r²SCAN on r²SCAN+rVV10 geometries run on bare Cu(111) slab, surface Cu atom (bonded to 9 Cu, and to Co of the adsorbate; level with the adsorbate-free surface's top heavy atom; one of 2 alike) beside the adsorbed product of the step CoCp(CO)2 → Co(C5H5)(CO)* + CO*, surface coverage 1.14 nm⁻² (remark: not fully relaxed in its magnetic state; the product may have lower forms) finished: ground-state QTAIM charge of Cu = -0.02 e, atoms-in-molecules (AIM) charge on Cu with the core vacancy present and its charge counted = 0.49 e
DFT-r2SCAN run on RhAl (Pm3̄m), vacancy-mediated migration of copper, substituting for Rh, as a complex with a vacant Rh site finished: QTAIM charge of Cu in the ground-state configuration = -0.81 e, m_Cu, lowest-energy state = 0 μ_B, ground-state relaxation volume = -4.2 Å^3, d_min(Cu-Al) in the lowest-energy configuration = 2.57 Å, d_min(Cu-Rh) in the lowest-energy configuration = 2.94 Å